With TASK, we obtain for a 2D sheet of InGeTe (space group R-3m, No. 166) (2 layers thick) a conduction band minimum below the vacuum level of 4.6 eV.